First-principles data

wurtzite GaN containing 41.7 at.% scandium relative to total cations, (0001)-oriented film at 0% biaxial strain, single Ga28Sc20N48 special quasirandom structure, lowest unconstrained polarization-switching path found for 48 formula units by HSE06 on r²SCAN+rVV10 geometries (remark: not checked against measurements) → polarization switching barrier 67.9 meV per formula unit
wurtzite AlN with Mg on 4.17% of the cation sites and O on 4.17% of the anion sites, stress-free, one quasi-random Al46Mg2N46O2 cell, lowest unconstrained path found for polarization reversal in 48 formula units by r²SCAN+rVV10 (remark: not checked against measurements) → polarization switching barrier 86.2 meV per formula unit
polar Pca2₁ phase of ZrO2 with 6.25 cat.% Ti, (001)-oriented film at 0% biaxial strain, single Zr30Ti2O64 special quasirandom structure, lowest unconstrained polarization-switching path found for 32 formula units by GGA-PBEsol (remark: not checked against measurements) → polarization switching barrier 29.4 meV per formula unit
polar orthorhombic (space group No. 29) Hf0.5Zr0.5O2 co-substituted with Gd (3.12% of cation sites) and Sc (3.12% of cation sites) plus compensating O-site vacancies (1.56% of O sites), zero stress, one Hf15Zr15GdScO63 SQS supercell, coherent switching, oxygen moving across the cation planes, Pbcm pathway by r²SCAN+rVV10 (remark: not checked against measurements) → polarization switching barrier 147.1 meV per formula unit, energy of the switched state relative to the initial state, with the dopant sites unchanged -1.0 meV per formula unit, spontaneous polarization Ps (half the switched charge along c) 66.9 μC/cm²
Hf0.5Zr0.5O2 (polar orthorhombic Pca2₁) doped with Ca on 3.12% of the cation sublattice and charge-balanced by vacancies on 1.56% of O sites, (111)-oriented film at -2% biaxial strain, single Zr16Hf15CaO63 special quasirandom structure, lowest unconstrained polarization-switching path found for 32 formula units by LDA (remark: not checked against measurements) → polarization switching barrier 30.0 meV per formula unit
polar orthorhombic (Pca21) HfO2 with La on 12.5% of the cation sites and compensating vacancies on 3.12% of the O sites, stress-free, one quasi-random Hf28La4O62 cell, uniform polarization reversal with oxygen crossing the cation planes, through Pbcm by LDA (remark: not checked against measurements; includes an atom's hop to another site) → polarization switching barrier 185.1 meV per formula unit, energy of the switched state relative to the initial state, with the dopant sites unchanged 54.2 meV per formula unit, spontaneous polarization Ps (half the switched charge along c) 75.0 μC/cm²
wurtzite AlN containing 8.33 at.% indium relative to total cations, (0001)-oriented film at -3% biaxial strain, single Al44In4N48 special quasirandom structure, lowest unconstrained polarization-switching path found for 48 formula units by GGA-PBEsol (remark: not checked against measurements) → polarization switching barrier 102.8 meV per formula unit
polar orthorhombic (Pca21) ZrO2 with Zn on 9.38% of the cation sites and compensating vacancies on 4.69% of the O sites, stress-free, one quasi-random Zr29Zn3O61 cell, uniform polarization reversal with oxygen crossing the cation planes, through Pbcm by HSE06 on r²SCAN+rVV10 geometries (remark: not checked against measurements) → polarization switching barrier 152.3 meV per formula unit
Zn/Zr co-substituted wurtzite GaN with cation-site fractions of 8.33% Zn and 8.33% Zr, zero external stress, single Ga40Zn4Zr4N48 SQS cell, lowest-lying free (unconstrained) switching path found, 48-f.u. cell by LDA (remark: not checked against measurements) → polarization switching barrier 107.7 meV per formula unit
scandium-doped wurtzite AlN (33.3% of cation sites) with dopants only in alternate basal planes, stress-free Al32Sc16N48 supercell, lowest-barrier unconstrained polarization reversal pathway found in 48 f.u. by r²SCAN+rVV10 (remark: not checked against measurements) → polarization switching barrier 72.7 meV per formula unit
o-HfO2 (Pca2₁, polar), (011)-oriented film under -3% epitaxial (biaxial) strain, coherent switching in which polar and spacer layers interchange by HSE06 on r²SCAN+rVV10 geometries (remark: not checked against measurements) → polarization switching barrier 55.1 meV per formula unit
wurtzite Ga0.75Sc0.25N containing 4.17 at.% yttrium relative to total cations, stress-free, single Ga34Sc12Y2N48 special quasirandom structure, collective polarization reversal through the hexagonal-BN-like intermediate by HSE06 on r²SCAN+rVV10 geometries (remark: not checked against measurements) → polarization switching barrier 251.0 meV per formula unit
wurtzite AlN containing 16.7 at.% lutetium relative to total cations, (0001) film, -2% biaxial strain, Al40Lu8N48 SQS cell, homogeneous polarization switching via the h-BN-like structure by r²SCAN+rVV10 (remark: not checked against measurements) → polarization switching barrier 536.3 meV per formula unit, energy of the switched state relative to the initial state, with the dopant sites unchanged 4.2 meV per formula unit, spontaneous polarization Ps (half the switched charge along c) 132.6 μC/cm²
Zn/Ti co-substituted wurtzite AlN with cation-site fractions of 12.5% Zn and 12.5% Ti, stress-free, single Al36Zn6Ti6N48 special quasirandom structure, collective polarization reversal through the hexagonal-BN-like intermediate by GGA-PBEsol (remark: not checked against measurements) → polarization switching barrier 128.7 meV per formula unit, energy of the switched state relative to the initial state, with the dopant sites unchanged -4.0 meV per formula unit, spontaneous polarization Ps (half the switched charge along c) 128.3 μC/cm²
polar orthorhombic (Pca21) HfO2 with Sc on 3.12% of the cation sites and F on 1.56% of the anion sites, stress-free, one quasi-random Hf31ScO63F cell, uniform polarization reversal through the tetragonal structure by r²SCAN+rVV10 (remark: not checked against measurements) → polarization switching barrier 86.3 meV per formula unit, energy of the switched state relative to the initial state, with the dopant sites unchanged 3.6 meV per formula unit, spontaneous polarization Ps (half the switched charge along c) 52.6 μC/cm²
wurtzite ZnO, (0001) film at +2% biaxial strain, lowest unconstrained path found for polarization reversal in 48 formula units by HSE06 on r²SCAN+rVV10 geometries (remark: not checked against measurements) → polarization switching barrier 53.5 meV per formula unit
wurtzite GaN containing 50 at.% yttrium relative to total cations, zero external stress, single Ga24Y24N48 SQS cell, lowest-lying free (unconstrained) switching path found, 48-f.u. cell by GGA-PBEsol (remark: not checked against measurements) → polarization switching barrier 36.5 meV per formula unit
Si-doped polar orthorhombic (Pca2_1) HfO2 with Si on 6.25% of the cation sites and uncompensated vacancies on 3.12% of the O sites, fully relaxed at zero stress, one Hf30Si2O62 special quasirandom structure, uniform switching path that exchanges the polar and spacer layers by LDA (remark: not checked against measurements) → polarization switching barrier 69.8 meV per formula unit, energy of the switched state relative to the initial state, with the dopant sites unchanged 53.9 meV per formula unit, spontaneous polarization Ps (half the switched charge along c) 46.8 μC/cm²
wurtzite AlN with Ca on 12.5% of the cation sites and Zr on 12.5% of the cation sites, stress-free, one quasi-random Al36Ca6Zr6N48 cell, lowest unconstrained path found for polarization reversal in 48 formula units by r²SCAN+rVV10 (remark: not checked against measurements) → polarization switching barrier 54.4 meV per formula unit
polar orthorhombic (space group No. 29) ZrO2 co-substituted with Y (6.25% of cation sites) and Ce (3.12% of cation sites) plus compensating O-site vacancies (1.56% of O sites), zero stress, one Zr29Y2CeO63 SQS supercell, coherent switching, oxygen moving across the cation planes, Pbcm pathway by r²SCAN (remark: not checked against measurements) → polarization switching barrier 142.8 meV per formula unit, energy of the switched state relative to the initial state, with the dopant sites unchanged 13.3 meV per formula unit, spontaneous polarization Ps (half the switched charge along c) 69.4 μC/cm²
wurtzite Zn0.67Mg0.33O with Ti on 2.08% of the cation sites and compensating vacancies on 2.08% of the cation sites, stress-free, one quasi-random Zn30Mg16TiO48 cell, lowest unconstrained path found for polarization reversal in 48 formula units by LDA (remark: not checked against measurements) → polarization switching barrier 29.7 meV per formula unit
polar Pca2₁ phase of Hf0.5Zr0.5O2 with 18.8 cat.% Ti, zero stress, one Hf13Zr13Ti6O64 SQS supercell, coherent switching path through the t-phase by r²SCAN+rVV10 (remark: not checked against measurements; the tetragonal structure is distorted) → polarization switching barrier 47.6 meV per formula unit, energy of the switched state relative to the initial state, with the dopant sites unchanged -1.2 meV per formula unit, spontaneous polarization Ps (half the switched charge along c) 51.5 μC/cm²
polar orthorhombic (space group No. 29) Hf0.5Zr0.5O2 co-substituted with Y (6.25% of cation sites) and Ge (3.12% of cation sites) plus compensating O-site vacancies (1.56% of O sites), zero stress, one Zr15Hf14Y2GeO63 SQS supercell, coherent switching, oxygen moving across the cation planes, Pbcm pathway by LDA (remark: not checked against measurements) → polarization switching barrier 137.0 meV per formula unit, energy of the switched state relative to the initial state, with the dopant sites unchanged 7.5 meV per formula unit, spontaneous polarization Ps (half the switched charge along c) 69.2 μC/cm²
polar orthorhombic (Pca21) HfO2 with Si on 3.12% of the cation sites and uncompensated vacancies on 1.56% of the O sites, stress-free, one quasi-random Hf31SiO63 cell, uniform polarization reversal through the tetragonal structure by LDA (remark: not checked against measurements) → polarization switching barrier 57.7 meV per formula unit, energy of the switched state relative to the initial state, with the dopant sites unchanged 14.5 meV per formula unit, spontaneous polarization Ps (half the switched charge along c) 53.6 μC/cm²